First-principles data

According to r2SCAN meta-GGA, intermetallic SrAlPt2Sn (I-4m2) has a phonon-limited basal-plane resistivity at room temperature of 11.84 μΩ cm, a phonon-limited resistivity along the c axis at room temperature of 30.58 μΩ cm, an e-ph coupling constant of 0.422 and an electron mean free path λ (300 K) of 8.843 nm.
At the GGA-PBEsol level, calcium indium bismuth antimonide (Ca3In6BiSb2) (C2/m) shows a V/N of 26.2 Å³/atom.
At the optB86b-vdW level, Ti2Se (P63/mmc) (remark: doubtful: it includes the strain energy of another functional's geometry) shows a formation energy from the elements of -0.75 eV per atom.
According to GGA-PBEsol, intermetallic YZr5Al4 (P4/mmm) has a c44 of 59.51 GPa, a Poisson's ratio (Hill) of 0.297, an isotropic aggregate V_P of 5.357 km/s, an aggregate shear-wave velocity V_S of 2.877 km/s and an elastic-constant Debye temperature T_D of 351.7 K.
At the r2SCAN+D3(BJ) level, Ga4Al4TeSe7 (P3m1) (+2% [11-20] uniaxial strain, lateral dimensions fixed) shows a calculated smallest valence-to-conduction band gap at the same k-point of 1.387 eV.
At the GGA-PBEsol level, strontium hafnium oxide (Sr2HfO4) (Pbam) (biaxial ε_∥ = -3%, (001) plane) shows a strain energy of 20.93 meV atom⁻¹ and an average in-plane stress (σ_xx + σ_yy)/2 (tensile > 0) of -7.881 GPa.
According to TM, La6As2SbBi2P (C2/m) (remark: doubtful: it includes the strain energy of another functional's geometry) has a formation energy from the elements of -1.35 eV per atom.
According to GGA-PBEsol, intermetallic WIrTiAl (F-43m) has a calculated bandgap energy of 0.00 eV.
According to HISS+SOC, Zn3STe2 (Imm2) has a calculated bandgap energy of 2.28 eV.
According to GGA-PBEsol, lithium strontium copper oxide (LiSr2CuO4) (P4/mmm) has a polycrystalline shear modulus in the Voigt-Reuss-Hill approximation of 56.51 GPa, a VRH Young's modulus of 143.0 GPa, a c11 of 242.7 GPa, a c12 of 44.07 GPa and a c13 of 40.58 GPa.
At the AM05 level, La3YO (Pm-3m) (at 2 GPa) (remark: without LO-TO splitting) shows a highest-frequency Γ mode without LO–TO splitting of 310 cm⁻¹.
At the PET-OMAD-S+D3(BJ) (machine-learned potential) level, cesium potassium lithium telluride (CsKLi2Te2) (P-3m1) (remark: without LO-TO splitting) shows a highest-frequency Γ mode without LO–TO splitting of 294 cm⁻¹.
At the SCAN+rVV10 level, intermetallic CsKGa2Pb2 (P4mm) (remark: doubtful) shows a D(E) averaged from about 0.2 eV below to about 0.2 eV above E_F of 0.343 states/eV per atom.
According to rSCAN, intermetallic LuAl (Pm-3m) has a D(E) averaged from about 0.2 eV below to about 0.2 eV above E_F of 0.378 states/eV per atom and an average Fermi velocity of 7.099 10⁵ m/s.
At the r2SCAN meta-GGA level, Zn6Se5S (P31m) shows an electron band mass of 0.14 m_e.
At the GGA-PBEsol level, cesium sodium palladium hydride (CsNaPdH2) (I4mm) (biaxial ε_∥ = +0.75%, (001) plane) (remark: doubtful) shows a mean electronic dielectric constant ε_∞ of 8.062 and a directionally averaged long-wavelength refractive index of 2.839.
At the HSE06 hybrid DFT level, strontium nickel silicide (SrNi3Si2) (P6/mmm) (remark: doubtful: it includes the strain energy of another functional's geometry) shows a formation energy from the elements of -0.49 eV per atom.
At the GGA-PBEsol level, HfVP (P-62m) shows a V/N of 14.6 Å³/atom.
According to r2SCAN meta-GGA, intermetallic MnMo2Al3 (Cmmm) (remark: not the ground state) has a V/N of 14.7 Å³/atom.
At the PET-MAD-S 1.6 (machine-learned potential) level, orthorhombic PdSn shows a lowest optical phonon frequency at Γ (imaginary shown as negative) of 70.68 cm⁻¹.
At the HSE06 hybrid DFT level, intermetallic MnPd7 (Fm-3m) (cell parameters taken from MnFe7) shows a magnetic moment per atom of 0.86 μB/atom.
At the HSE06 hybrid DFT level, zinc-blende AlP (F-43m) (+1% uniaxial strain along [110]) shows a calculated smallest valence-to-conduction band gap at the same k-point of 4.104 eV. Experiment gives unstrained AlP (cubic, F-43m) a smallest direct gap of 3.6 eV (4.2 K, at Γ point).
According to SCAN, intermetallic Ti4Mg3 (P6/mmm) has a formation energy from the elements of 0.32 eV per atom.
According to PET-OMAD-S (machine-learned potential), rubidium indium bismuth iodide (Rb2InBiI6) (R3) (P = 2 GPa) (remark: doubtful; without LO-TO splitting) has a highest-frequency Γ mode without LO–TO splitting of 126 cm⁻¹.